Computed values

clean Si₀.₇₅Ge₀.₂₅(001)-(2×1) strained to Si (−1.0%), reaction Pb (adatom) + Si (top layer) → Pb (top layer) + Si (adatom) (an adatom's exchange into the top layer), 2.36 nm² cell; RPBE//r2SCAN+rVV10 (remark: not checked against measurements; a structure isn't fully relaxed; one random arrangement of the alloy); ΔE‡: 1.31 eV; reverse barrier: 0.93 eV
hydroxylated monoclinic HfO₂(1̄11), with 2.3 terminal OH and 2.3 bridging OH per nm², reaction O-H* + SiMeCl3 → O-SiMeCl2* + HCl (first ligand exchange), 1.31 nm² cell; HSE06-D3(BJ)//r2SCAN+rVV10 (remark: r2SCAN+rVV10 missed its lab check on barriers; a lower path may exist); forward barrier relative to the initial state of the path: 0.62 eV; TS energy relative to isolated reactants: -0.34 eV; reverse energy barrier starting from an intermediate: 1.53 eV; overall activation energy (maximum energy increase from any state to any later state, including desorption): 0.79 eV